Calculated properties

amorphous ZrO2, reaction Zr-O + CH3OH → Zr-OCH3 + H-O of one molecule with one Zr-O bond, at one 2.18 Å bond picked for a low product, with the attacked Zr bonded to 6 O, and the leaving O to 4 Zr at angles of 100°, 103° and 106° to the bond, in the product by r2SCAN+rVV10 (remark: a learned potential made the glass; other bonds change too; the attacked bond doesn't fully break) => Bader charge of the attacked Zr 2.64 e, Bader charge of the leaving O -1.37 e, Bader charge of the molecule's O -1.22 e, Bader charge of the transferred H 0.67 e